First-principles data

- Ga5P3Sb2 (space group R3m), +1.6% uniaxial strain along [11-20]: PBEsol lattice constant c 49.51 Å, density 4.840 g/cm³, mean distance to the nearest neighbour 2.410 Å, shortest distance from Ga to its first shell of neighbours 2.345 Å, longest distance from Ga to its first shell of neighbours 2.642 Å, mean transverse strain -0.410 %
- Sn4NiPd (space group R-3m, No. 166): PBEsol lowest optical phonon at the zone centre (negative if imaginary) 62.49 cm⁻¹
- Eu3Mg2Cu2P4 (space group P-3m1), on the lattice of Ba3Mg2Cu2P4: r2SCAN (remark: without LO-TO splitting) top optical phonon 302 cm⁻¹
- Mo2ZrHfSi2 (space group Cm, No. 8): r2SCAN volume 16.5 Å³ per atom
- Zn5CdTe6 (space group R3m, No. 160): LDA hole mass (harmonic mean over directions) 0.250 m_e
- ZrPd2Zn (space group P63/mmc): optB86b-vdW volume 16.9 Å³ per atom
- rhombohedral graphite (C) (space group R-3m), -2.4% biaxial strain in the (0001) plane: r2SCAN+rVV10 strain normal to the (0001) plane -0.624 %
- Bi2Zr3 (space group R-3m, No. 166): r2SCAN energy of formation -0.34 eV per atom
- SnCs2I3Br (space group I4mm, No. 107): PBEsol volume 49.5 Å³ per atom
- YCuTe2 (space group R3m, No. 160): B3LYP theoretical smallest direct gap 1.735 eV
- ZnPd2Ta3 (space group P4mm, No. 99): HSE06 (remark: doubtful: it includes the strain energy of another functional's geometry) energy of formation -0.30 eV per atom
- Al2Se5 (space group I4/m, No. 87), +1% biaxial strain parallel to (001): r2SCAN volume 25.7 Å³ per atom
- CdPb3TeS3 (space group Pmmm, No. 47): SevenNet-l3i5 (machine-learned potential) (remark: doubtful: the cell and its end members may not have kept one structure) energy of mixing from Pb3CdS4 and Pb3CdTe4 in the Pmmm structure 52.26 meV/atom
- TaAgSe3 (space group Cmcm, No. 63): HSEsol theoretical band gap 0.00 eV
- SiGe (space group R-3m, No. 166), +2% biaxial strain parallel to (11-20): Tersoff (force field) lowest optical phonon at the zone centre (negative if imaginary) 83.96 cm⁻¹
- In4P3Sb (space group R3m, No. 160): PET-MAD-S 1.6 (machine-learned potential) bulk modulus 58 GPa